DFT results

[HSE06+D3(BJ)] In4TeSeS2 in R3m: ΔHf = -0.6 eV/atom
[HSE06] tetragonal Mn2AuGe in P4/mmm: ΔHf = -0.2 eV/atom
[r2SCAN] Au2O3 in Fdd2: ΔHf = -0.1 eV/atom [experiment: formation enthalpy -3 kcal/mol]
[WC] orthorhombic ScSbO4 in Cmmm (remark: doubtful: it includes the strain energy of another functional's geometry): ΔHf = -2.3 eV/atom
[r²SCAN+D3(BJ)-ATM+SOC] monoclinic Al2Ga2GeAs2Se in C2 (remark: doubtful: it includes the strain energy of another functional's geometry): ΔHf = -0.5 eV/atom
[PBEsol] cubic Nb6IrRh in Pm-3: ΔHf = -0.4 eV/atom
[PET-OMat-S (machine-learned potential)] Ba2CoIr3As4 in C222: ΔHf = -0.6 eV/atom
[LDA] cubic MgZrIrIn in F-43m: ΔHf = -0.5 eV/atom
[r²SCAN+SOC] trigonal Rb6Te2SeS in P3: ΔHf = -1.2 eV/atom
[r2SCAN] trigonal ordered ReS0.5Te1.5 in P-3m1 (remark: doubtful: it includes the strain energy of another functional's geometry): ΔHf = 0.1 eV/atom
[PBEsol] monoclinic scandium sesquiselenide in C2/c: ΔHf = -1.7 eV/atom
[MACE-MPA-0 (machine-learned potential)] MgAu2Se4 in I41/a: ΔHf = -0.3 eV/atom
[r2SCAN] tetragonal Ag2CuSn in P4/mmm: ΔHf = 0.1 eV/atom
[PBEsol] Sc2C in R-3m: ΔHf = -0.5 eV/atom
[r2SCAN] orthorhombic SnGe8Si3 in Pmm2: ΔHf = 0.0 eV/atom
[r2SCAN] Zr2AuC in P63/mmc: ΔHf = -0.8 eV/atom
[MS-PBEl] hexagonal MnNiGa in P6_3/mmc (remark: doubtful: it includes the strain energy of another functional's geometry): ΔHf = -0.3 eV/atom
[HSE06] hexagonal Ni3InSi2 in P6/mmm (remark: doubtful: it includes the strain energy of another functional's geometry): ΔHf = -0.4 eV/atom
[HSE06] monoclinic Ba4P2IBr in P2/m: ΔHf = -1.7 eV/atom
[PET-OMat-S (machine-learned potential)] HfTiIn in P4/nmm: ΔHf = 0.0 eV/atom
[LDA] tetragonal Sc2ZrAlC in P4/mmm: ΔHf = -0.6 eV/atom
[LDA] monoclinic BeCd2STe2 in Cm: ΔHf = -0.5 eV/atom
[WC] In2Ga2As3Sb in Amm2: ΔHf = -0.2 eV/atom
[r²SCAN+rVV10] SnGe3O8 in P2/m: ΔHf = -1.9 eV/atom
[r²SCAN+SOC] tetragonal ordered Ta0.75Nb1.25Mo in I4/mmm: ΔHf = -0.1 eV/atom
[PBEsol] monoclinic In3BN2SbP in Cm: ΔHf = 0.1 eV/atom
[r2SCAN] cubic Na3AgF3Br in Pm-3m: ΔHf = -2.0 eV/atom
[HSE06] YPd2Ga in Fm-3m: ΔHf = -1.0 eV/atom
[rev-vdW-DF2] orthorhombic KTlGeCl5Br in Imm2: ΔHf = -1.3 eV/atom
[PBEsol] triclinic BaBS3 in P1: ΔHf = -1.1 eV/atom
[r²SCAN+SOC] tetragonal SrRhSi3 in I4mm: ΔHf = -0.6 eV/atom
[r2SCAN] Al5N2P2As in Imm2: ΔHf = -0.8 eV/atom